Simulation summary

a Ge vacancy near the interface of SiO2 on relaxed Si0.75Ge0.25(001), 7.9 Å into the Si0.75Ge0.25 from interface 1, at a site bonded to 1 Ge + 3 Si; HSE06 (remark: one site in one model; this method missed its lab check); vertical charge transition level above the Si₀.₇₅Ge₀.₂₅ VBM (charge +1 → 0) 0.20 eV; Franck-Condon shift in the final state of the +1 → 0 charge transition 0.12 eV; vertical charge transition level above the Si₀.₇₅Ge₀.₂₅ VBM (charge 0 → +1) -0.31 eV; Franck-Condon shift in the final state of the 0 → +1 charge transition 0.38 eV; total mass-weighted displacement, +1/0 7.1 amu^½ Å